DFT results

amorphous 72.6SiO2·24.2Al2O3·3.2B2O3
functional: r2SCAN+rVV10
remark: a learned potential made the glass; this method failed its lab check; its conductivities tend to be low
κ_AF at 600 K: 1.13 W/m-K

amorphous 22.2Nb2O5·4.4Al2O3·73.4TeO2
functional: r2SCAN+rVV10
remark: a learned potential made the glass; this method failed its lab check; its conductivities tend to be low
κ_AF at 100 K: 0.315 W/m-K
κ_AF at 150 K: 0.420 W/m-K
κ_AF at 200 K: 0.495 W/m-K
κ_AF at 250 K: 0.549 W/m-K
κ_AF at 400 K: 0.640 W/m-K
κ_AF at 500 K: 0.670 W/m-K

amorphous 28.7La2O3·52.9SiO2·18.4Al2O3
functional: r2SCAN+rVV10
remark: a learned potential made the glass; this method failed its lab check; its conductivities tend to be low
κ_AF at 100 K: 0.370 W/m-K
κ_AF at 150 K: 0.497 W/m-K
κ_AF at 200 K: 0.586 W/m-K
κ_AF at 250 K: 0.648 W/m-K
κ_AF at 400 K: 0.751 W/m-K
κ_AF at 500 K: 0.786 W/m-K

amorphous 95Ta2O5·5Al2O3
functional: r2SCAN+rVV10
remark: a learned potential made the glass; this method failed its lab check; its conductivities tend to be low
κ_AF at 100 K: 0.363 W/m-K
κ_AF at 150 K: 0.485 W/m-K
κ_AF at 200 K: 0.571 W/m-K
κ_AF at 250 K: 0.633 W/m-K
κ_AF at 400 K: 0.743 W/m-K
κ_AF at 500 K: 0.780 W/m-K

amorphous Al34Ba30La28Si8 oxide
functional: r2SCAN+rVV10
remark: a learned potential made the glass; this method failed its lab check; its conductivities tend to be low
κ_AF at 600 K: 0.660 W/m-K

amorphous Si0.51Al0.39Zr0.1O0.921N0.589
functional: r2SCAN+rVV10
remark: a learned potential made the glass; this method failed its lab check; its conductivities tend to be low
κ_AF at 600 K: 1.37 W/m-K

amorphous Si50N17H33 (1.855 g/cc)
functional: r2SCAN+rVV10
remark: a learned potential made the glass; this method failed its lab check; its conductivities tend to be low
κ_AF at 100 K: 0.270 W/m-K
κ_AF at 150 K: 0.355 W/m-K
κ_AF at 200 K: 0.408 W/m-K
κ_AF at 250 K: 0.443 W/m-K
κ_AF at 400 K: 0.496 W/m-K
κ_AF at 500 K: 0.512 W/m-K

amorphous Si64C26N10 (2.417 g/cc)
functional: r2SCAN+rVV10
remark: a learned potential made the glass; this method failed its lab check; its conductivities tend to be low
κ_AF at 600 K: 0.904 W/m-K